Computed values

amorphous Si66H34 at 2.218 g/cm³ by r2SCAN+rVV10 (remark: a learned potential made the glass; this method failed its lab check; its conductivities tend to be low) => Allen-Feldman thermal conductivity at 100 K 0.355 W/mK, Allen-Feldman thermal conductivity at 150 K 0.453 W/mK, Allen-Feldman thermal conductivity at 200 K 0.515 W/mK, Allen-Feldman thermal conductivity at 250 K 0.555 W/mK, Allen-Feldman thermal conductivity at 400 K 0.613 W/mK, Allen-Feldman thermal conductivity at 500 K 0.629 W/mK
aluminum hafnium zirconium silicon oxide glass (Al0.47Hf0.2Zr0.19Si0.14O1.765) by r2SCAN+rVV10 (remark: a learned potential made the glass; this method failed its lab check; its conductivities tend to be low) => Allen-Feldman thermal conductivity at 600 K 1.13 W/mK
Si28.1Zr7.7Ca2.7O35.6N25.8 glass by r2SCAN+rVV10 (remark: a learned potential made the glass; this method failed its lab check; its conductivities tend to be low) => Allen-Feldman thermal conductivity at 600 K 1.07 W/mK
C:H glass (47 at.% H, 1.715 g/cm3) by r2SCAN+rVV10 (remark: a learned potential made the glass; this method failed its lab check; its conductivities tend to be low) => Allen-Feldman thermal conductivity at 100 K 0.323 W/mK, Allen-Feldman thermal conductivity at 150 K 0.490 W/mK, Allen-Feldman thermal conductivity at 200 K 0.628 W/mK, Allen-Feldman thermal conductivity at 250 K 0.742 W/mK, Allen-Feldman thermal conductivity at 400 K 0.976 W/mK, Allen-Feldman thermal conductivity at 500 K 1.07 W/mK
Si32.5B9.2O17.5N40.8 glass by r2SCAN+rVV10 (remark: a learned potential made the glass; this method failed its lab check; its conductivities tend to be low) => Allen-Feldman thermal conductivity at 100 K 0.451 W/mK, Allen-Feldman thermal conductivity at 150 K 0.721 W/mK, Allen-Feldman thermal conductivity at 200 K 0.932 W/mK, Allen-Feldman thermal conductivity at 250 K 1.09 W/mK, Allen-Feldman thermal conductivity at 400 K 1.39 W/mK, Allen-Feldman thermal conductivity at 500 K 1.49 W/mK
As-Se-In glass (40 at.% Se and 15 at.% In, balance As) by r2SCAN+rVV10 (remark: a learned potential made the glass; this method failed its lab check; its conductivities tend to be low) => Allen-Feldman thermal conductivity at 600 K 0.166 W/mK
Se-Ge-Sb glass (25 at.% Ge and 16 at.% Sb, balance Se) by r2SCAN+rVV10 (remark: a learned potential made the glass; this method failed its lab check; its conductivities tend to be low) => Allen-Feldman thermal conductivity at 600 K 0.160 W/mK
SiC1.156N0.969 glass (2.604 g/cm3) by r2SCAN+rVV10 (remark: a learned potential made the glass; this method failed its lab check; its conductivities tend to be low) => Allen-Feldman thermal conductivity at 600 K 1.52 W/mK